Calculated properties

Al1 Ge1 Mo1 [Fmm2]
functional: r²SCAN
unit-cell parameter a: 4.615 Å
b lattice parameter: 4.616 Å
cell parameter along the c axis: 8.458 Å
ρ_calc: 7.209 g/cc
mean nearest-neighbour distance: 2.678 Å
avg. distance from Al to its 10 NNs: 2.738 Å

S4 Sn1 Zr1 [Pmc21], two-dimensional crystal, thickness of 2 layers
functional: HISS
electron affinity (EA): 6.14 eV

CsNO2 [P3121], Ge substituting for N, 16.7% Ge
functional: LDA
net μ_spin per cell: 1 μB
maximum spin magnetic moment on a single atom: 0.188 μB

Co1 Mn1 Ni2 Pt2(0 0 1) slab [P2/m], d_slab = 19.0 Å
functional: HISS
density of states N(E) averaged over approximately E_F ± 0.2 eV: 0.180 states/eV per atom
degree of spin polarisation around E_F: 2.67 %
maximum spin magnetic moment on a single atom: 4.182 μB

C1 F1 Sr1(0 1 0) slab [C2/m], d_slab = 10.2 Å
functional: r²SCAN
ionization potential (IP): 4.67 eV

Al1 Nb2 [I4/mcm], neutral V_Nb defect, supercell size: 24 atoms, chemical potential limit: Nb-rich
functional: MS-B86bl
ΔE_f: 3.01 eV

Co3 Fe1 Ge1(0 0 1) slab [Cmcm], d_slab = 7.9 Å
functional: GGA-PBEsol
surface energy: 2.12 J m-2

Mo1 S3 Ta1 Te1 [Imm2], neutral Mo_Te defect, simulation box of 24 atoms
functional: optB88-vdW
remark: doubtful: the cell, or its vacuum, may be too small for this result
density of states N(E) averaged over approximately E_F ± 0.4 eV: 0.313 states/eV per atom

Ba4 In1 Zn2(10-11) slab [R-3m], d_slab = 9.8 Å
functional: HISS
remark: doubtful: it includes the strain energy of another functional's geometry
surface energy: 0.27 J m-2

Cl1 Cu1 H3 N1 [I213], neutral V_Cu defect, simulation box of 48 atoms
functional: HSE06
calculated largest eigenvalue gap in the neighborhood of the Fermi level: 3.921 eV
calculated E_LUMO − E_HOMO: 0.000 eV

PtAu5 [Cmmm]
functional: GGA-PBEsol
density of states N(E) averaged over approximately E_F ± 0.2 eV: 0.324 states/eV per atom

CuSbSnS4 [Imma], P substituting for Sb, 1 in 4
functional: LDA
remark: doubtful: it includes the strain energy of another functional's geometry
substitutional energy: 0.30 eV

Hf1 Nb2 Si2(1 0 0) slab [P4/mbm], d_slab = 6.8 Å
functional: HISS+SOC
remark: doubtful: it includes the strain energy of another functional's geometry
surface energy: 3.01 J m-2

Mg3 Sc1 Zr2 [C2/m], neutral Sc_Zr defect (next to 5 Mg, 1 Sc and 6 Zr), simulation box of 36 atoms
functional: HSE06
density of states N(E) averaged over approximately E_F ± 0.4 eV: 0.742 states/eV per atom

Si6 Ta1 Ti2(0 0 1) slab [C222], d_slab = 19.6 Å
functional: HSE03
density of states N(E) averaged over approximately E_F ± 0.2 eV: 0.349 states/eV per atom

Cr3C2 (chrome carbide) [R-3c], W_Cr defect, site fraction 1/24
functional: PET-OMat-S (machine-learned potential)
substitutional energy: 0.32 eV